Calculated properties

Formula & System & Theory & Remark & Result \\
\hline
gas-phase dissociation Hf(SH)3⁻ (rearranged) → Hf(SH)2 + SH⁻ & - & ωB97M-V//ωB97X-D3(BJ) & not checked against measurements & energy of dissociation at 0 K 5.07 eV \\
gas-phase dissociative ionization e⁻ + Cu(vtms) → Cu + SiMe3(vinyl)⁺ + 2 e⁻ & vtms: vinyltrimethylsilane & PBE0-D3(BJ)//ωB97X-D3(BJ) & not checked against measurements & thermochemical onset at 0 K 9.30 eV \\